Calculated properties

Zr<sub>2</sub>MoO<sub>6</sub> [No. 12] by MACE-MPA-0+D3(BJ) (machine-learned potential) -> shear modulus (Hill average) 82.10 GPa, Young's modulus (Hill average) 216.6 GPa, Poisson's ratio (Hill average) 0.319, longitudinal speed of sound in a polycrystal 7.242 km/s, transverse speed of sound in a polycrystal 3.732 km/s, elastic Debye temperature 547.7 K
CaPtAl [No. 189] by PET-OMat-S (machine-learned potential) -> shear modulus (Hill average) 30.52 GPa, Young's modulus (Hill average) 81.70 GPa, elastic constant C11 112.9 GPa, elastic constant C12 67.41 GPa, elastic constant C13 66.67 GPa, elastic constant C33 133.6 GPa
Y<sub>2</sub>IrNi [No. 38] by MACE-MPA-0 (machine-learned potential) -> shear modulus (Hill average) 34.04 GPa, Young's modulus (Hill average) 91.03 GPa, Poisson's ratio (Hill average) 0.337, longitudinal speed of sound in a polycrystal 4.074 km/s, transverse speed of sound in a polycrystal 2.020 km/s, elastic Debye temperature 243.4 K
Cu<sub>3</sub>VSeS<sub>3</sub> [No. 160] by MACE-MPA-0+D3(BJ) (machine-learned potential) -> shear modulus (Hill average) 30.48 GPa, Young's modulus (Hill average) 75.94 GPa, highest zone-centre vibration of the computed cell 413.3 cm⁻¹, energy of mixing from Cu3VSe4 and Cu3VS4 in the P-43m structure -3.806 meV/atom, Poisson's ratio (Hill average) 0.246, longitudinal speed of sound in a polycrystal 4.489 km/s
LaAg2Zn [R-3m] by PET-OMAD-S (machine-learned potential) -> shear modulus (Hill average) 19.16 GPa, Young's modulus (Hill average) 52.25 GPa, elastic constant C11 104.7 GPa, elastic constant C12 59.60 GPa, elastic constant C13 39.98 GPa, elastic constant C33 91.70 GPa
AgHg<sub>3</sub>SbO<sub>6</sub> [No. 167] by SevenNet-l3i5+D3(BJ) (machine-learned potential) -> shear modulus (Hill average) 21.52 GPa, Young's modulus (Hill average) 56.94 GPa, elastic constant C11 84.59 GPa, elastic constant C12 42.46 GPa, elastic constant C13 34.60 GPa, elastic constant C33 90.64 GPa
Ta<sub>2</sub>WPt [No. 40] by PET-OMAD-S (machine-learned potential) -> shear modulus (Hill average) 90.49 GPa, Young's modulus (Hill average) 241.9 GPa, highest zone-centre vibration of the computed cell 257.1 cm⁻¹, energy of mixing from W3Pt and Ta3Pt in the Pm-3n structure -8.143 meV/atom, Poisson's ratio (Hill average) 0.337, longitudinal speed of sound in a polycrystal 4.428 km/s
Ru4NiAl4Ge [Cm] by PET-OMat-S (machine-learned potential) -> shear modulus (Hill average) 106.0 GPa, Young's modulus (Hill average) 269.0 GPa, highest zone-centre vibration of the computed cell 356.5 cm⁻¹, energy of mixing from Ru4NiGe5 and Ru4NiAl5 in the C2/m structure -49.57 meV/atom, Poisson's ratio (Hill average) 0.269, longitudinal speed of sound in a polycrystal 6.456 km/s
Pb<sub>2</sub>CdS<sub>3</sub> [No. 44] by DFT-PBEsol -> shear modulus (Hill average) 20.46 GPa, Young's modulus (Hill average) 53.14 GPa, Poisson's ratio (Hill average) 0.299, longitudinal speed of sound in a polycrystal 3.169 km/s, transverse speed of sound in a polycrystal 1.698 km/s
Cu<sub>2</sub>NiPd<sub>4</sub> [No. 12] by EAM (force field) -> shear modulus (Hill average) 41.54 GPa, Young's modulus (Hill average) 114.6 GPa, highest zone-centre vibration of the computed cell 218.7 cm⁻¹, energy of mixing from Cu2Pd5 and Cu2Ni5 in the C2/m structure 19.08 meV/atom, Poisson's ratio (Hill average) 0.380, longitudinal speed of sound in a polycrystal 4.480 km/s
RuPdSi<sub>4</sub> [No. 166] by PET-MAD-S 1.6 (machine-learned potential) -> shear modulus (Hill average) 14.78 GPa, Young's modulus (Hill average) 42.89 GPa, elastic constant C11 172.9 GPa, elastic constant C12 132.5 GPa, elastic constant C13 127.3 GPa, elastic constant C33 191.7 GPa
SrMg2Y [P4/mmm] by MACE-MPA-0 (machine-learned potential) -> shear modulus (Hill average) 17.46 GPa, Young's modulus (Hill average) 43.64 GPa, elastic constant C11 43.53 GPa, elastic constant C12 22.92 GPa, elastic constant C13 22.60 GPa, elastic constant C33 38.81 GPa